Task: estimate the DFT-HSE06 result for Ni2CoSi (nickel cobalt silicide) (space group F-43m, cubic).
Answer: C44 116.8 GPa and Poisson's ratio (Voigt–Reuss–Hill average) 0.389

Q: What does EAM (force field) give for Co4PtPd4 intermetallic (space group I4/mmm, tetragonal)?
A: The C44 is 94.36 GPa, the Poisson's ratio (Voigt–Reuss–Hill average) is 0.357, the longitudinal sound velocity vl (polycrystalline) is 4.955 km/s, the transverse sound velocity vt of the polycrystalline aggregate is 2.336 km/s and the elastic-constant Debye temperature TD is 330.6 K.

Q: What does PET-OMat-S (machine-learned potential) give for LaGa6Al (space group P4/mmm)?
A: The C44 is 38.06 GPa and the Poisson's ratio (Voigt–Reuss–Hill average) is 0.391.

Q: What does DFT-PBEsol give for PbTe (lead telluride) (space group P63/mmc, hexagonal)?
A: The C44 is 38.73 GPa, the Poisson's ratio (Voigt–Reuss–Hill average) is 0.293, the longitudinal sound velocity vl (polycrystalline) is 2.931 km/s, the transverse sound velocity vt of the polycrystalline aggregate is 1.587 km/s and the elastic-constant Debye temperature TD is 162.8 K.
In experiments on PbTe (Fm-3m), the longitudinal speed of sound is 2910 m/s (300 K, ultrasonic pulse-echo) and the transverse speed of sound is 1559 m/s. In experiments on PbTe (cubic, Fm-3m), the Poisson's ratio is 0.27 (polycrystal, 293 K, isotropic average from single-crystal data) and the Debye temperature is 125 K (single crystal).

Task: estimate the rev-vdW-DF2 result for Ca2MnBr6 (space group R-3).
Answer: C44 5.49 GPa, highest spin moment of any atom 4.401 μ_B and Poisson's ratio (Voigt–Reuss–Hill average) 0.271

Q: What does Stillinger-Weber (force field) give for Cd3Hg2STe4 (space group R3m, rhombohedral)?
A: The C44 is 17.79 GPa, the Poisson's ratio (Voigt–Reuss–Hill average) is 0.312, the longitudinal sound velocity vl (polycrystalline) is 3.293 km/s, the transverse sound velocity vt of the polycrystalline aggregate is 1.720 km/s and the elastic-constant Debye temperature TD is 180.6 K.

Task: estimate the MACE-MPA-0 (machine-learned potential) result for Nb3Fe intermetallic (space group P4/mmm, tetragonal).
Answer: C44 43.81 GPa, Poisson's ratio (Voigt–Reuss–Hill average) 0.373, longitudinal sound velocity vl (polycrystalline) 5.711 km/s, transverse sound velocity vt of the polycrystalline aggregate 2.569 km/s and elastic-constant Debye temperature TD 338.5 K

Task: estimate the PET-OMat-S (machine-learned potential) result for V5MoSi2 (space group P-4m2).
Answer: C44 97.35 GPa, Poisson's ratio (Voigt–Reuss–Hill average) 0.284, longitudinal sound velocity vl (polycrystalline) 6.941 km/s, transverse sound velocity vt of the polycrystalline aggregate 3.812 km/s and elastic-constant Debye temperature TD 534.0 K

Task: estimate the MACE-MPA-0 (machine-learned potential) result for Zn3Al2O6 (zinc aluminum oxide) (space group R3m, rhombohedral).
Answer: C44 54.87 GPa, Poisson's ratio (Voigt–Reuss–Hill average) 0.349, longitudinal sound velocity vl (polycrystalline) 7.060 km/s, transverse sound velocity vt of the polycrystalline aggregate 3.401 km/s and elastic-constant Debye temperature TD 513.4 K

Task: estimate the MACE-MPA-0 (machine-learned potential) result for Pd2PtNi9 intermetallic (space group P4/mmm, tetragonal).
Answer: C44 123.9 GPa, Poisson's ratio (Voigt–Reuss–Hill average) 0.303, longitudinal sound velocity vl (polycrystalline) 5.483 km/s, transverse sound velocity vt of the polycrystalline aggregate 2.914 km/s and elastic-constant Debye temperature TD 421.6 K

Q: What does SevenNet-0 (machine-learned potential) give for Sc6Sn2C (scandium tin carbide) (space group P-3m1, trigonal)?
A: The C44 is 13.33 GPa, the Poisson's ratio (Voigt–Reuss–Hill average) is 0.388, the longitudinal sound velocity vl (polycrystalline) is 4.532 km/s, the transverse sound velocity vt of the polycrystalline aggregate is 1.938 km/s and the elastic-constant Debye temperature TD is 238.4 K.

Q: What does PET-OMat-S (machine-learned potential) give for Zr2C (space group P-3m1)?
A: The C44 is 19.84 GPa and the Poisson's ratio (Voigt–Reuss–Hill average) is 0.329.

Task: estimate the PET-OMAD-S (machine-learned potential) result for Al4As6BGa (space group P3m1, trigonal).
Answer: C44 34.96 GPa, Poisson's ratio (Voigt–Reuss–Hill average) 0.272, Vickers hardness (empirical model) 5.935 GPa, longitudinal sound velocity vl (polycrystalline) 5.502 km/s, transverse sound velocity vt of the polycrystalline aggregate 3.080 km/s and elastic-constant Debye temperature TD 368.2 K

Task: estimate the SevenNet-0 (machine-learned potential) result for CuZnAs (copper zinc arsenide) (space group P63mc, hexagonal).
Answer: C44 14.17 GPa, Poisson's ratio (Voigt–Reuss–Hill average) 0.357, longitudinal sound velocity vl (polycrystalline) 3.915 km/s, transverse sound velocity vt of the polycrystalline aggregate 1.845 km/s and elastic-constant Debye temperature TD 234.8 K

Q: What does PET-OMat-S (machine-learned potential) give for V7Zn intermetallic (space group I4/mmm, tetragonal)?
A: The C44 is 15.60 GPa, the Poisson's ratio (Voigt–Reuss–Hill average) is 0.424, the longitudinal sound velocity vl (polycrystalline) is 5.490 km/s, the transverse sound velocity vt of the polycrystalline aggregate is 1.991 km/s and the elastic-constant Debye temperature TD is 282.1 K.

Task: estimate the SevenNet-l3i5 (machine-learned potential) result for Mn5Pd intermetallic (space group P-62m, hexagonal).
Answer: C44 69.50 GPa, Poisson's ratio (Voigt–Reuss–Hill average) 0.373, longitudinal sound velocity vl (polycrystalline) 6.510 km/s, transverse sound velocity vt of the polycrystalline aggregate 2.929 km/s and elastic-constant Debye temperature TD 433.6 K

Task: estimate the PET-OMAD-S (machine-learned potential) result for NiAs-type NbS (space group P63/mmc).
Answer: C44 189.9 GPa, Poisson's ratio (Voigt–Reuss–Hill average) 0.260, longitudinal sound velocity vl (polycrystalline) 6.768 km/s, transverse sound velocity vt of the polycrystalline aggregate 3.857 km/s and elastic-constant Debye temperature TD 516.0 K

Q: What does PET-OMAD-S (machine-learned potential) give for Nb3WTi2C6 (niobium tungsten titanium carbide) (space group P-3m1, trigonal)?
A: The C44 is 176.3 GPa, the Poisson's ratio (Voigt–Reuss–Hill average) is 0.273, the longitudinal sound velocity vl (polycrystalline) is 7.469 km/s, the transverse sound velocity vt of the polycrystalline aggregate is 4.173 km/s and the elastic-constant Debye temperature TD is 631.1 K.

Task: estimate the DFT-HSE06 result for MgPd2Ga intermetallic (space group Fm-3m, cubic).
Answer: C44 65.55 GPa and Poisson's ratio (Voigt–Reuss–Hill average) 0.385

Q: What does DFT-PBEsol give for Mg2GeO4 (space group Fd-3m)?
A: The C44 is 115.6 GPa, the Poisson's ratio (Voigt–Reuss–Hill average) is 0.254, the longitudinal sound velocity vl (polycrystalline) is 8.370 km/s, the transverse sound velocity vt of the polycrystalline aggregate is 4.807 km/s and the elastic-constant Debye temperature TD is 736.2 K.
Experimentally, Mg2GeO4 (Fd-3m) has a C44 of 126 GPa (spinel, single crystal, 298 K), a longitudinal speed of sound of 8.54 km/s (spinel, polycrystal) and a transverse speed of sound of 4.9 km/s (spinel, polycrystal).

Q: What does SevenNet-l3i5 (machine-learned potential) give for Rb2KCrI6 (space group P-3m1)?
A: The C44 is 1.18 GPa and the Poisson's ratio (Voigt–Reuss–Hill average) is 0.292.

Task: estimate the SevenNet-l3i5 (machine-learned potential) result for GeSnSTe (space group R3m).
Answer: C44 13.42 GPa, Poisson's ratio (Voigt–Reuss–Hill average) 0.306, longitudinal sound velocity vl (polycrystalline) 3.055 km/s, transverse sound velocity vt of the polycrystalline aggregate 1.617 km/s and elastic-constant Debye temperature TD 178.7 K

Q: What does MACE-MPA-0 (machine-learned potential) give for BaSrMnZn2As2O2 (space group I4mm)?
A: The C44 is 32.07 GPa, the Poisson's ratio (Voigt–Reuss–Hill average) is 0.275, the longitudinal sound velocity vl (polycrystalline) is 4.424 km/s, the transverse sound velocity vt of the polycrystalline aggregate is 2.466 km/s and the elastic-constant Debye temperature TD is 307.0 K.

Q: What does MACE-MPA-0 (machine-learned potential) give for TiCoIrAl (space group P4222) (on the lattice of TiCoNiAl)?
A: The C44 is 134.7 GPa, the Poisson's ratio (Voigt–Reuss–Hill average) is 0.364, the longitudinal sound velocity vl (polycrystalline) is 6.168 km/s, the transverse sound velocity vt of the polycrystalline aggregate is 2.850 km/s and the elastic-constant Debye temperature TD is 410.2 K.

Q: What does MACE-MPA-0 (machine-learned potential) give for PdNi6Si4 (palladium nickel silicide) (space group P3m1, trigonal)?
A: The C44 is 28.58 GPa, the Poisson's ratio (Voigt–Reuss–Hill average) is 0.402, the longitudinal sound velocity vl (polycrystalline) is 5.467 km/s, the transverse sound velocity vt of the polycrystalline aggregate is 2.216 km/s and the elastic-constant Debye temperature TD is 323.1 K.

Task: estimate the PET-OMat-S (machine-learned potential) result for CuHfNS (space group R-3m, rhombohedral).
Answer: C44 62.49 GPa, Poisson's ratio (Voigt–Reuss–Hill average) 0.337, longitudinal sound velocity vl (polycrystalline) 4.963 km/s, transverse sound velocity vt of the polycrystalline aggregate 2.458 km/s and elastic-constant Debye temperature TD 339.8 K

Task: estimate the DFT-r2SCAN result for KScTe4 (space group P4/nbm).
Answer: C44 12.31 GPa, Poisson's ratio (Voigt–Reuss–Hill average) 0.255, longitudinal sound velocity vl (polycrystalline) 3.305 km/s, transverse sound velocity vt of the polycrystalline aggregate 1.896 km/s and elastic-constant Debye temperature TD 196.5 K

Task: estimate the MACE-MPA-0 (machine-learned potential) result for SrRh2O6 (strontium rhodium oxide) (space group P-31m, trigonal).
Answer: C44 22.95 GPa, Poisson's ratio (Voigt–Reuss–Hill average) 0.330, longitudinal sound velocity vl (polycrystalline) 4.961 km/s, transverse sound velocity vt of the polycrystalline aggregate 2.499 km/s and elastic-constant Debye temperature TD 343.1 K

Task: estimate the PET-OMat-S (machine-learned potential) result for 4H-SiC (space group P63mc).
Answer: C44 156.1 GPa, Poisson's ratio (Voigt–Reuss–Hill average) 0.162, Vickers hardness (empirical model) 27.94 GPa, longitudinal sound velocity vl (polycrystalline) 12.02 km/s, transverse sound velocity vt of the polycrystalline aggregate 7.636 km/s and elastic-constant Debye temperature TD 1142 K
As measured, it has a C44 of 169 GPa (hexagonal (4H, 6H), single crystal, one value given for both 4H and 6H), a Poisson's ratio of 0.14 (4H), a Knoop hardness of 24.47 GPa (4-layer polytype, ceramic, 300 g load, mixed 4H/6H, powder with 0.22 wt% O), a longitudinal speed of sound of 13.5 km/s (4H) and a Debye temperature of 1300 K (4H, 300 K). As measured, SiC (phase not stated) has a transverse speed of sound of 7.8 km/s (ceramic, armour-grade tile, density 3.154 g/cm3, ultrasonic).

Q: What does MACE-MPA-0 (machine-learned potential) give for AuCu2Al (space group P4/mmm) (on the lattice of PdCu2Al)?
A: The C44 is 72.44 GPa and the Poisson's ratio (Voigt–Reuss–Hill average) is 0.388.

Task: estimate the SevenNet-l3i5+D3(BJ) (machine-learned potential) result for NaAlTiSe4 (space group I-4).
Answer: C44 6.71 GPa, Poisson's ratio (Voigt–Reuss–Hill average) 0.395, longitudinal sound velocity vl (polycrystalline) 2.712 km/s, transverse sound velocity vt of the polycrystalline aggregate 1.130 km/s and elastic-constant Debye temperature TD 126.5 K

Task: estimate the r²SCAN+rVV10 result for CS2 (space group Pa-3, cubic).
Answer: C44 4.38 GPa and Poisson's ratio (Voigt–Reuss–Hill average) 0.295